Simulation summary

niobium vanadium oxide Nb3VO10 (Pm)
functional: r2SCAN+D3(BJ)
average nearest-neighbor distance for vanadium atoms: 1.646 Å
average nearest-neighbor distance for niobium atoms: 1.734 Å